Simulation summary

crystal, case, method, remark, result
α-quartz silica, "complex formed by C incorporated on the Si sublattice and Ga incorporated on the Si sublattice, ground-state structure at each charge state q", HSE06 hybrid DFT, not checked against measurements, "relaxation volume (charge state -1, electron reservoir at the VBM) -21.3 Å³; Ω_rel for q = -1 with E_F at the conduction-band minimum -38.1 Å³; slope of defect formation energy vs. (001) biaxial tensile strain, charge state -1, Fermi level at VBM 67 meV/%; lowest slope of formation energy vs. tensile strain among defect orientations, uniaxial stress along [100], charge -1, Fermi level at the valence band maximum -5 meV/%; max. dE_f/dε over orientations (uniaxial stress ∥ [100], tensile ε > 0, q = -1, E_F = E_VBM) 65 meV/%"
monoclinic hafnia, "complex formed by F incorporated on the O sublattice and La incorporated on the Hf sublattice, ground-state structure at each charge state q", r2SCAN meta-GGA, not checked against measurements, "Ω_rel at q = 0 14.3 Å³; slope of the defect formation energy versus biaxial strain in the (001) plane (tensile positive) for charge state 0 -273 meV/%; strain derivative of the defect formation energy under uniaxial tension along [100], charge state 0 -95 meV/%"